With r2SCAN+rVV10, we obtain for a surface Ti atom (bonded to 5 O, and to N of the adsorbate; 0.7 Å below the adsorbate-free surface's top heavy atom) beside intact adsorbed HNMe2 on pristine (101) facet of anatase TiO2 (coverage 0.86 per nm²) a shortest bond length Ti-O of 1.84 Å, a longest bond length Ti-O of 2.04 Å and a bond length Ti-N (to the adsorbate) of 2.29 Å.